Simulation summary

formula & symmetry & theory & energy of formation [eV per atom] \\
\hline
NaLiSb$_{4}$ & #12 & HSE06 & -0.24 \\
Ba$_{2}$Rh$_{4}$GaSb & #164 & r2SCAN+rVV10 & -0.53 \\
CsZnBrCl3 & P1 & r²SCAN & -1.48 \\
RbNiI$_{3}$ & #194 & r2SCAN+rVV10 & -0.86 \\
Na4HgBi2 & R-3m & PBE & -0.30 \\
NaLuS$_{2}$ & #166 & HSEsol & -2.04 \\
PdPtI$_{4}$ & #2 & r2SCAN+rVV10 & -0.17 \\
inverse perovskite Sr$_{3}$GeO & #62 & PBE & -1.42 \\
LaP$_{3}$O$_{9}$ & #20 & r²SCAN & -2.73 \\
Na$_{2}$CoF$_{6}$ & #14 & r2SCAN+U & -2.41 \\
NaMo$_{2}$O$_{4}$ & #2 & r2SCAN+rVV10 & -2.08 \\
Sc$_{3}$TlB & #221 & PBE & -0.36 \\